DFT results

compound, system, method, remark, result
AlH2(dmap) adsorbed on Al-terminated θ-CuAl2(001), dmap: 1-dimethylamino-2-propoxide, optB88-vdW//rev-vdW-DF2, the same calculation in rev-vdW-DF2 missed its lab check, "chemisorption or physisorption energy (negative if bound) -2.30 eV; energy of formation from Al(s), CH4(g), H2O(g), NH3(g) and H2(g) 1.16 eV"
HF adsorbed on Ru(0001), -, rev-vdW-DF2, this method missed its lab check, chemisorption or physisorption energy (negative if bound) -0.22 eV
MoOCl4 adsorbed on Mo(110) precovered with 3.6 C2H5 per nm², 1.12 nm² cell, optB88-vdW//rev-vdW-DF2, "the same calculation in rev-vdW-DF2 missed its lab check on clean surfaces; the layer rearranges into a higher form than its reference, and a lower one may exist; an adsorbed state may be short-lived; it may split as it lands", chemisorption or physisorption energy (negative if bound) -5.72 eV; adsorption energy relative to that on the clean surface (positive = destabilized) 0.27 eV
"SiH(CH3)3* on CH3-precovered Ir(111), 7.8 CH3 nm⁻²", lateral cell area: 1.03 nm², optB88-vdW//rev-vdW-DF2, the same calculation in rev-vdW-DF2 missed its lab check on clean surfaces, chemisorption or physisorption energy (negative if bound) -0.43 eV
Si2H6 on the Si-terminated (021) facet of TiSi2 in the C49 structure (axis convention a < c < b), -, optB88-vdW//rev-vdW-DF2, the same calculation in rev-vdW-DF2 missed its lab check, chemisorption or physisorption energy (negative if bound) -0.39 eV; ΔEf [SiH4(g)/H2(g) reference] -0.25 eV
"BuSH adsorbed on Si(100)-(2×1), with one Cl on each dimer atom", "coverage 0.85 per nm², intact", RPBE-D3//r2SCAN+rVV10, not checked against measurements, "E_slab+ads − E_slab − E_ads,free -0.34 eV"
PH3 adsorbed on amorphous Si3N4 with 4.3 NH2 and 4.3 NH per nm², molecularly adsorbed at 0.86 per nm², ωB97M-V//r2SCAN+rVV10, "not checked against measurements; one small patch, and a learned potential made the glass; the surface is metastable, as it has a lower form", "E_slab+ads − E_slab − E_ads,free -0.37 eV"
"BuNH2 adsorbed on hydroxylated α-Al2O3(0001), with 15.3 bridging OH per nm²", "coverage 0.73 per nm², intact", RPBE-D3//r2SCAN+rVV10, not checked against measurements, "E_slab+ads − E_slab − E_ads,free -0.78 eV"
AlMe3 adsorbed on bare bixbyite Y2O3(111), "coverage 0.52 per nm², intact", RPBE-D3//r2SCAN+rVV10, "not checked against measurements; counts from the monomer, though the vapour can be largely dimers", "E_slab+ads − E_slab − E_ads,free -2.46 eV"
NH3 on clean monoclinic ZrO2(-111), molecularly adsorbed at 0.75 per nm², r2SCAN+rVV10, -, "E_slab+ads − E_slab − E_ads,free -1.32 eV"
"adsorbed Mn2(CO)10 on alpha-cristobalite SiO2(101), 4.9 single SiOH/nm²", molecularly adsorbed at 0.61 per nm², ωB97M-V//r2SCAN+rVV10, the same calculation in r2SCAN+rVV10 missed its lab check, "E_slab+ads − E_slab − E_ads,free -0.73 eV"
"BMe3 adsorbed on fluorinated monoclinic HfO2(-111), with 18.3 F per nm²", molecularly adsorbed at 0.76 per nm², rev-vdW-DF2//r2SCAN+rVV10, "not checked against measurements; the surface is metastable, as it has a lower form", "E_slab+ads − E_slab − E_ads,free -0.32 eV"